Calculated properties

When a freestanding (101) thin film (t = 1.88 nm) of HfAl3 (space group I4/mmm) (Al3Ti-type (D022), 21 atomic planes, Al termination on both sides, truncated 0.90 Å above the next Al layer, 300 K, transport direction [010]) is calculated with PBEsol on rescaled r²SCAN geometries (remark: not checked against measurements; partly reconstructed from the ideal cut), the Sharvin conductance per unit width is 9.68 G₀/nm, the conductance per unit cross-section in the ballistic limit is 0.399 ×10¹⁵ S/m², the ratio of ballistic conductance per cross-sectional area to that of the bulk is 0.766 and the σ/σ_bulk (same constant τ) is 0.644.
We ran r2SCAN on a freestanding (001) thin film (t = 0.84 nm) of NiSi (nickel monosilicide) (space group Pnma) (atomic layers: 12, termination: Si on Ni (both faces), unrelaxed first interlayer spacing: 0.59 Å, temperature: 300 K, current direction: [010]) (remark: not checked against measurements; magnetic here, unlike the bulk, perhaps spuriously; another spin state competes) and found that its width-normalised ballistic conductance for a chemical potential shift of +0.1 eV is 6.31 G₀/nm.
We ran r2SCAN on a freestanding (110) thin film (t = 2.94 nm) of MoSi2 (molybdenum disilicide) (space group I4/mmm) (13 atomic planes, ordered array of 5.6 N adatoms per nm² on the upper surface, at 300 K, current flow in the [1-10] direction) (remark: not checked against measurements) and found that its Sharvin conductance per unit width is 5.88 G₀/nm, its conductance per unit cross-section in the ballistic limit is 0.155 ×10¹⁵ S/m², its ratio of ballistic conductance per cross-sectional area to that of the bulk is 1.37, its σ/σ_bulk (same constant τ) is 0.811 and its ballistic conductance ratio G/G_clean (same crystallographic direction) is 0.730.
When a free-standing 1.16 nm thick (0001) film of Al3Ir (space group P63/mmc) (9 atomic layers, both faces Al-terminated and cut 1.32 Å above the next Al/Ir layer, 300 K, current along [1-100]) is calculated with r2SCAN (remark: not checked against measurements; magnetic here, unlike the bulk, perhaps spuriously), the Sharvin conductance per unit width is 5.89 G₀/nm, the conductance per unit cross-section in the ballistic limit is 0.393 ×10¹⁵ S/m², the ratio of ballistic conductance per cross-sectional area to that of the bulk is 1.68, the σ/σ_bulk (same constant τ) is 2.06 and the relative contribution of the majority spin channel to the total ballistic conductance is 69 %.